[DFT (PBEsol)] antipolar orthorhombic (Pbca) Hf0.5Zr0.5O2 doped with 3.12 cat.% Sr, charge-compensated by oxygen vacancies on 1.56% of the O sites, clamped to the polar phase's (111) plane at -1% biaxial strain, in its own lowest orientation, one quasi-random Zr16Hf15SrO63 cell (remark: not checked against measurements): energy relative to the polar orthorhombic Pca2_1 film = -16.8 meV per formula unit
[transition-state theory on rev-vdW-DF2//r2SCAN+rVV10] bare (001) surface of monoclinic HfO2, etch step PF3(g) → F (on 2 Hf) + PF2 (on 1 Hf and 1 O), with the surface's Hf-O parted (PF3 breaking its P-F bond), 1.06 nm² cell (remark: not checked against measurements; the surface is metastable, as it has a lower form): base-10 logarithm of the forward rate per unoccupied site in s⁻¹, from the gas at 1 Torr, 600 °C = 4.0, log10 of the surface reaction rate constant in s⁻¹ at 25 °C, from the adsorbed state = 11.1, log10 of the surface reaction rate constant in s⁻¹ at 250 °C, from the adsorbed state = 11.6, log10 of the surface reaction rate constant in s⁻¹ at 600 °C, from the adsorbed state = 11.8
[PBEsol ΔSCF on HSE06 geometries] HfO2 on InGaZnO4 (both amorphous), O atom (bonded to 3 Hf at 2.10 to 2.13 Å; 4.4 Å from the defect's centre; 4.4 Å into the amorphous HfO2 from the interface) at interstitial O (charge -2; 5.8 Å into the amorphous HfO2 from the interface) in a stack (remark: atoms' shifts narrowly missed their lab check; one small model of the interface; includes a wider rearrangement of the stack; atoms move off their sites): O 1s binding energy shift with respect to the same atom without the defect = 0.44 eV, initial-state contribution to the O 1s core-level shift relative to the same atom without the defect = 0.36 eV, final-state contribution to the O 1s core-level shift relative to the same atom without the defect = 0.08 eV
[r2SCAN with semicore states] amorphous In-Ga oxide (In:Ga = 1:5), Ga atom (bonded to 5 O at 1.86 to 2.03 Å), defect-free, quenched sample 4 (remark: such values missed their lab check; a learned potential made the glass): C_Q(⁷¹Ga) = -13.5 MHz